Task: estimate the HISS result for missing O atom with 2 H atoms added, near the boundary of amorphous Al2O3 on amorphous InGa3Zn2O8 (1.2 Å into the amorphous Al2O3 from interface 1) (remark: one site in one model; one charge is only metastable; the glass itself may hold the carrier; includes a wider rearrangement of the stack; the same calculation in HSE06 missed its lab check).
Answer: defect level (+2/0) above EV of a-InGa3Zn2O8 4.26 eV

Q: What does ωB97M-V//ωB97X-D3(BJ) give for the gas-phase dissociation SeEtCl⁺ → SeCl⁺ + C2H5 (remark: not checked against measurements)?
A: The 0 K dissociation energy is 3.27 eV.

Q: What does r2SCAN on r2SCAN+rVV10 geometries give for a C atom (in C5H4N; bonded to N and C, and to O of the surface) of reacted pyridine (split into C5H4N (on Ir and O) and H (on Ir)) on Ir(111) with a quarter monolayer of O adsorbed at fcc hollows in a (2×2) pattern (coverage 0.98 per nm²) (remark: other products may be lower)?
A: The Bader charge on C in the ground state is 1.20 e, the C Bader charge (core-hole state, incl. hole charge) is -0.05 e and the increase in the adsorbate's Bader electron population with the core hole (an overestimate of the charge transfer) is 1.17.

Task: estimate the HSE result for wurtzite ZnS containing 8.33 at.% magnesium relative to total cations (stress-free, one quasi-random Zn44Mg4S48 cell) (remark: this method missed its lab check).
Answer: calculated band gap (counting any defect levels) 3.44 eV

Q: What does rev-vdW-DF2 with spin-orbit coupling give for 3-layer WSe2 with AbA BcB CaC stacking (sites lettered from the bottom, anions in capitals) (remark: not checked against measurements)?
A: The mean electrostatic potential at the atomic positions in layer 2 referenced to that in layer 1 (bottom layer counted first) is -42.4 mV and the mean electrostatic potential at the atomic positions in layer 3 referenced to that in layer 2 (bottom layer counted first) is -61.3 mV.

Q: What does DFT-LDA give for (Ca, Zr)-codoped w-GaN with Ca on 8.33% and Zr on 8.33% of cation sites ((0001) film at +2% biaxial strain, one quasi-random Ga40Ca4Zr4N48 cell) (remark: the same calculation in r2SCAN+rVV10 missed its lab check)?
A: The ε∞,⊥ is 6.26 and the optical dielectric constant along the c-axis is 6.35.

Q: What does r²SCAN give for interstitial Cl in non-crystalline In-Zn oxide of metal ratio In:Zn = 1:3 (charge -1, as a chloride ion, with Cl bonded to Zn at 2.23 Å, Zn at 2.63 Å) (remark: a learned potential made the glass)?
A: The highest harmonic vibrational frequency of the defect atoms (host fixed) is 313 1/cm and the atoms-in-molecules (AIM) charge on that chlorine atom is -0.69 e.

Task: estimate the RPBE//rev-vdW-DF2 result for the reaction Ir(CH2CHCH2)(CO)3(g) + 2 Al(CH3)2Cl(g) → IrAl(s) + Al(CH3)Cl2(g) + CH3CHCH2(g) + 3/2 C2H2(g) + 3 CO(g) + 5/2 H2(g) (remark: this method missed its lab check, putting depositions too far uphill).
Answer: ΔE_rxn (electronic) 4.31 eV, reaction Gibbs energy at 200 °C with all gaseous species at partial pressures of 1 bar 0.10 eV, reaction Gibbs energy at 300 °C with all gaseous species at partial pressures of 1 bar -0.64 eV and reaction Gibbs energy at 400 °C with all gaseous species at partial pressures of 1 bar -1.38 eV

Q: What does PBEsol + Landauer transport give for F interstitial at the asymmetric Σ75 (3 -4 0)/(2 -11 10) grain boundary in fcc Cu (misorientation 52.2°) (site ranked 21 of 62 from the most stable by a learned potential, 1.04 solute atoms per nm²) (remark: the same calculation in r2SCAN missed its lab check on pure metals' clean boundaries; the solute changed the boundary's structure; may depend on the cell's size)?
A: The ΔRA relative to the clean boundary is 0.046 fΩ m², the specific resistance is 0.241 fΩ m², the mean electron reflectivity is 22.0 % and the Landauer conductance per unit area is 0.9117 ×10¹⁵ S/m².

Task: estimate the r2SCAN-D4//ωB97X-D3(BJ) result for the SnBrI2 + I⁺ + 2e⁻ channel in the electron ionization of gas-phase SnBrI3 (remark: not checked against measurements).
Answer: Eth (thermochemical, 0 K) 12.57 eV

Q: What does DFT-LDA give for Pca2₁ ZrO2 with 6.25% Y on cation sites, compensated by vacancies on 1.56% of O sites ((111) film at -1% biaxial strain, one quasi-random Zr30Y2O63 cell) (remark: not checked against measurements)?
A: The mean strain-clamped static permittivity, electronic plus ionic is 24.4, the static dielectric constant perpendicular to the film plane at constant strain is 24.5, the one third of the trace of the optical dielectric tensor is 5.40, the static k value along the long a-axis at fixed strain is 20.5, the static dielectric constant along b at fixed strain is 25.5 and the εcc(0) at fixed strain, c being the polar axis is 27.3.

Task: estimate the a collision-limit estimate on ωB97M(2)//PBE0-D3(BJ) result for the gas-phase reaction Sb(NMe2) → Sb + NMe2 (remark: not checked against measurements; a ground state's spin is unsure).
Answer: upper-bound log10 k(p→∞) at 200 °C, with k in s⁻¹ -4.9, upper-bound log10 k(p→∞) at 300 °C, with k in s⁻¹ -1.3 and upper-bound log10 k(p→∞) at 400 °C, with k in s⁻¹ 1.2

Q: What does r2SCAN+rVV10 give for the etch step (*Ge)2(*GeH)SiF + HF(g) → (*Ge)(*GeH)SiF2 + *GeH (HF breaking the Si-Ge back bond) on Si0.5Ge0.5(100)-(2×1):H (one H per dimer atom) (at the Si that starts bonded to F at 1.61, Ge at 2.38, Ge at 2.39 and Ge at 2.45 Å, whose 2.39 Å bond breaks, 1.22 nm² cell) (remark: one random arrangement of the alloy)?
A: The change in outward dipole moment per cell from the initial surface to the transition state is -0.02 e Å, the Hirshfeld charge at the saddle point on the Ge atom taking part in the reaction is -0.05 e, the Hirshfeld charge at the saddle point on the Si atom taking part in the reaction is 0.25 e, the Hirshfeld charge at the saddle point on the F atom taking part in the reaction is -0.09 e, the Hirshfeld charge at the saddle point on the H atom taking part in the reaction is 0.09 e and the μ⊥(products adsorbed) − μ⊥(initial surface) per cell, positive toward the vacuum is -0.10 e Å.

Q: What does r2SCAN+rVV10//rev-vdW-DF2 give for the reaction MoO2(NH2)Cl* + H* → MoO2(NH2)* + HCl* on Mo/N-terminated β-Mo2N(001) (remark: this method puts whole depositions too far uphill)?
A: The ΔrE for separately adsorbed species is 2.64 eV.

Task: estimate the r2SCAN+rVV10 result for the etch reaction CaF2(s) + Hacac(g) → CaF(acac)(g) + HF(g) of bulk CaF2 crystal (space group Fm-3m).
Answer: ΔE_rxn per atom removed (overall reaction) 4.01 eV

Task: estimate the HSE06 on r2SCAN geometries result for an In atom (neighbours O at 2.08, 2.08, 2.23, 2.40 and 2.47 Å; nearest metal Zn at 2.98 Å; 3.77 Å from the defect) at an O vacancy holding one H (charge 0; as H on metal; the missing O was bonded to 2 Ga and 1 Zn; nearest metals Ga at 1.7 Å, Ga at 1.8 Å, Zn at 3.1 Å, Zn at 3.4 Å and In at 3.8 Å) in InGaZnO4 in a low-density amorphous state at 5.24 g/cm³ (remark: not checked against measurements; a learned potential made the glass; this method's Ga and In couplings were 30 to 70% too small in two measured radicals; the isotropic part lacks core polarization; this form is never the stable one in HSE06).
Answer: ¹¹⁵In Fermi contact hyperfine coupling 963 MHz, weakest principal hyperfine coupling to the indium-115 nucleus 918 MHz, principal value of A(¹¹⁵In) with the second-largest magnitude 924 MHz and largest-magnitude principal value of the ¹¹⁵In hyperfine tensor 1046 MHz